## monoclinic hafnium oxide, silver on the hafnium site, total magnetic moment 0 μB for q = -1 and 1 μB for q = -2
HISS results
remark: this method missed its lab check
ε(-/2-) − E_v: 2.46 eV
E_c − ε(-/2-): 4.12 eV

## B-niobium pentoxide, tin on the niobium site
DD-RSH-CAM results
remark: this method missed its lab check
acceptor ionization energy (0/-): 1.88 eV
E_c − ε(0/-): 3.09 eV

## zinc-blende CdS (F-43m), interstitial As
r²SCAN with HSE06 band edges results
remark: a lower state may be missing
ε(+/0) − E_v: 1.49 eV
donor ionization energy (+/0): 0.62 eV

## wurtzite AlN (P63mc), Co on Al's site, in its lowest form at each charge
DFT (r2SCAN) results
remark: not checked against measurements
acceptor ionization energy (0/-): 1.87 eV
pressure derivative of the (0/-1) level position above the valence-band maximum: 12 meV/GPa
pressure dependence of the (0/-1) level depth below E_C, d(E_C − E_T)/dP: 30 meV/GPa

## Si adatom on free-standing monolayer 2H-WSe2
r²SCAN+rVV10 results
remark: such values missed their lab check
ε(2+/+) − E_v: -0.06 eV
E_c − ε(2+/+): 1.76 eV
ε(+2/+1) vs. vacuum: -5.40 eV
ε(+/0) − E_v: 0.46 eV
donor ionization energy (+/0): 1.24 eV
ε(+1/0) vs. vacuum: -4.88 eV

## alpha-quartz silica (P3_221, #154), defect pair of an interstitial hydrogen atom and an oxygen vacancy, minimum-energy configuration at every charge state
DD-r²SCAN results
remark: not checked against measurements
ε(+/-) − E_v: 7.07 eV
pressure derivative of the (+1/-1) level position above the valence-band maximum: 13 meV/GPa
pressure dependence of the (+1/-1) level depth below E_C, d(E_C − E_T)/dP: 116 meV/GPa

## S_Zr defect in a free-standing 1T-ZrS2 monolayer
dielectric-dependent range-separated hybrid r²SCAN results
remark: such values missed their lab check
ε(0/2-) − E_v: 2.20 eV
E_c − ε(0/2-): 0.66 eV
ε(0/-2) vs. vacuum: -5.31 eV

## BN (F-43m), vacancy of B, in its lowest form at each charge
hybrid DFT (HSE06) results
remark: not checked against measurements
ε(-/2-) − E_v: 2.87 eV
pressure derivative of the (-1/-2) level position above the valence-band maximum: 5 meV/GPa
pressure dependence of the (-1/-2) level depth below E_C, d(E_C − E_T)/dP: -2 meV/GPa

## Se adatom on free-standing monolayer 2H-MoS2
hybrid DFT (HSE06) results
remark: such values missed their lab check
ε(+/0) − E_v: -0.21 eV
donor ionization energy (+/0): 2.43 eV
ε(+1/0) vs. vacuum: -6.59 eV

## β-silicon nitride, defect pair of a nitrogen vacancy and a silicon antisite on the nitrogen site, at N sites with 3 Si neighbors (average 1.73 Å) and 3 Si neighbors (average 1.74 Å), spin moment 0 μB in the +2 charge state and 1 μB in the +1 charge state, with the +1 charge state in a metastable structure
HISS results
remark: this method missed its lab check
ε(2+/+) − E_v: 3.38 eV
E_c − ε(2+/+): 3.24 eV

## diamond cubic Si (Fd-3m), Pt on Si's site next to interstitial Na, net spin 0 μB at charge +1 and 1 μB at charge 0
hybrid DFT (HSE06) results
remark: the spin is unsure
ε(+/0) − E_v: 0.53 eV
donor ionization energy (+/0): 0.61 eV

## IGZO (P2/m, #10), defect pair of an oxygen vacancy and magnesium on the zinc site, cation-ordered model, O sublattice site surrounded by 3 In + 1 Zn at 2.12 Å on average, spin moment 1 μB at charge +1 and 0 μB at charge 0, higher-energy local minimum at charge 0
DFT (r2SCAN) results
remark: one charge is never the lowest (negative U); the pair isn't bound at some charges; this method missed its lab check
ε(+/0) − E_v: 1.59 eV
donor ionization energy (+/0): 0.20 eV

## an adatom of Se on free-standing monolayer 1T-HfSe2
hybrid DFT (HSE06) results
remark: the carrier is lower when delocalised; one charge is never the lowest in HSE06 (negative U); such values missed their lab check
acceptor ionization energy (0/-): 1.83 eV
E_c − ε(0/-): -0.47 eV
ε(0/-1) vs. vacuum: -4.31 eV
ε(-/2-) − E_v: 1.03 eV
E_c − ε(-/2-): 0.33 eV
ε(-1/-2) vs. vacuum: -5.10 eV

## monoclinic zirconia (P2_1/c, #14), chromium on the zirconium site
r²SCAN with HSE06 band edges results
remark: less sure for a partly filled d or f shell; the host's gap may be too narrow; this method missed its lab check
ε(-/2-) − E_v: 4.67 eV
E_c − ε(-/2-): 0.54 eV

## rutile SnO2 (P42/mnm), interstitial Fe
hybrid DFT (HSE06) results
remark: a lower state may be missing; less sure for a partly filled d or f shell; the host's gap may be too narrow; this method missed its lab check
ε(3+/2+) − E_v: 1.42 eV
E_c − ε(3+/2+): 1.44 eV

## Si_S defect in a free-standing 1T-HfS2 monolayer
r²SCAN+rVV10 + spin-orbit coupling results
remark: such values missed their lab check
acceptor ionization energy (0/-): 1.23 eV
E_c − ε(0/-): 0.33 eV
ε(0/-1) vs. vacuum: -5.41 eV
ε(-/2-) − E_v: 1.67 eV
E_c − ε(-/2-): -0.11 eV
ε(-1/-2) vs. vacuum: -4.97 eV

## α-Al2O3 (R-3c), Ru on Al's site
hybrid DFT (HSE06) results
remark: less sure for a partly filled d or f shell; the host's gap may be too narrow
ε(2+/+) − E_v: 1.39 eV
E_c − ε(2+/+): 6.72 eV
ε(+/0) − E_v: 2.68 eV
donor ionization energy (+/0): 5.43 eV
acceptor ionization energy (0/-): 4.36 eV
E_c − ε(0/-): 3.75 eV

## anatase titanium dioxide (I4_1/amd, #141), silicon on the oxygen site
r²SCAN with HSE06 band edges + a hydrogenic model with r²SCAN's band mass results
remark: the host's gap is unsure
ε(3+/2+) − E_v: 3.59 eV
E_c − ε(3+/2+): 0.04 eV
ε(2+/+) − E_v: 3.62 eV
E_c − ε(2+/+): 0.02 eV
ε(+/0) − E_v: 3.63 eV
donor ionization energy (+/0): 0.00 eV

## wurtzite BeO (P63mc), vanadium (V, which isn't a vacancy) on Be's site
hybrid DFT (HSE06) results
remark: less sure for a partly filled d or f shell; the host's gap may be too narrow; this method missed its lab check
acceptor ionization energy (0/-): 7.44 eV
E_c − ε(0/-): 2.12 eV
ε(-/2-) − E_v: 8.87 eV
E_c − ε(-/2-): 0.69 eV
ε(2-/3-) − E_v: 9.15 eV
E_c − ε(2-/3-): 0.41 eV

## YAG (YAG) (Ia-3d, #230), nitrogen on the oxygen site
r²SCAN with HSE06 band edges results
remark: a charge may not be stable; an unsure finite-size correction; the carriers may be the host's own; the host's gap may be too narrow; this method missed its lab check
ε(5+/4+) − E_v: 0.16 eV
E_c − ε(5+/4+): 6.09 eV

## one N atom replacing one O atom in amorphous In-Ga oxide (In:Ga atomic ratio 3:1), on a host O site, original nearest neighbours Ga (1.93 Å), Ga (1.93 Å) and In (2.13 Å)
hybrid DFT (HSE06) results
remark: a learned potential made the glass; not checked against measurements, and a related check on crystals missed; one site in one model
ε(+/-) − E_v: 1.90 eV

## bixbyite indium oxide, vanadium on the indium site, minimum-energy configuration at every charge state
DD-r²SCAN results
remark: not checked against measurements
ε(+/0) − E_v: 2.57 eV
pressure derivative of the (+1/0) level position above the valence-band maximum: 12 meV/GPa
pressure dependence of the (+1/0) level depth below E_C, d(E_C − E_T)/dP: 23 meV/GPa

## 4H-silicon carbide, beryllium on the carbon site, at a cubic (k) C lattice site, total spin moment 1 μB in the +3 charge state and 0 μB in the +2 charge state
hybrid DFT (HSE06) results
remark: it has rearranged away from the named sites
ε(3+/2+) − E_v: 0.78 eV
E_c − ε(3+/2+): 2.36 eV

## Al7GaN8 (Cm, #8), tantalum on the aluminum site, ordered alloy, Wyckoff position 4b, coordinated by 4 N at an average distance of 1.89 Å
r²SCAN with HSE06 band edges results
remark: spin-orbit coupling matters here, and is left out; less sure for a partly filled d or f shell; a charge may not be stable; the host's gap may be too narrow
acceptor ionization energy (0/-): 5.21 eV
E_c − ε(0/-): 0.02 eV

## substitutional Zr at the N site in a freestanding β-ZrNCl monolayer
dielectric-dependent range-separated hybrid r²SCAN results
remark: the same atoms are lower as another defect; such values missed their lab check
ε(2+/+) − E_v: 2.07 eV
E_c − ε(2+/+): 1.81 eV
ε(+2/+1) vs. vacuum: -5.90 eV

## intralayer C interstitial in free-standing monolayer 2H-MoSe2
dielectric-dependent range-separated hybrid r²SCAN results
remark: the defect holds the carrier little better than the perfect sheet does; the same atoms are lower as another defect; such values missed their lab check
acceptor ionization energy (0/-): 2.44 eV
E_c − ε(0/-): -0.01 eV
ε(0/-1) vs. vacuum: -3.54 eV

## beta-Ga2O3 (C2/m), Au on Ga's site, in its lowest form at each charge
DFT (r2SCAN) results
remark: not checked against measurements
ε(+/0) − E_v: 1.38 eV
pressure derivative of the (+1/0) level position above the valence-band maximum: 16 meV/GPa
pressure dependence of the (+1/0) level depth below E_C, d(E_C − E_T)/dP: 29 meV/GPa

## HZO (P2_1, #4), interstitial phosphorus atom, alloy with ordered site occupancies
r²SCAN with HSE06 band edges results
remark: a lower state may be missing; the host's gap may be too narrow
ε(3+/+) − E_v: 3.29 eV
E_c − ε(3+/+): 2.42 eV
ε(+/-) − E_v: 3.72 eV
E_c − ε(+/-): 1.99 eV

## an adatom of Ti on the S face on free-standing monolayer MoSSe (Janus 2H)
rev-vdW-DF2 results
remark: such values missed their lab check
ε(2+/+) − E_v: 0.07 eV
E_c − ε(2+/+): 1.54 eV
ε(+2/+1) vs. vacuum: -5.79 eV
ε(+/0) − E_v: 0.22 eV
donor ionization energy (+/0): 1.40 eV
ε(+1/0) vs. vacuum: -5.65 eV

## magnesium aluminate spinel, chromium on the aluminum site
DD-RSH-CAM results
remark: less sure for a partly filled d or f shell; the carriers may be the host's own; a charge may not be stable; the host's gap may be too wide; this method missed its lab check
ε(3+/+) − E_v: 0.41 eV
E_c − ε(3+/+): 8.83 eV

## zinc-blende SiGe, sulfur on the silicon site, ordered alloy, total magnetic moment 0 μB for q = +2 and 1 μB for q = +1
DFT (r2SCAN) results
remark: this method missed its lab check
ε(2+/+) − E_v: 0.14 eV
E_c − ε(2+/+): 0.63 eV

## In4AsP3 (P-43m, #215), interstitial carbon atom, alloy with ordered site occupancies
hybrid DFT (HSE06) results
remark: a lower state may be missing; this method missed its lab check
ε(+/0) − E_v: 0.54 eV
donor ionization energy (+/0): 0.60 eV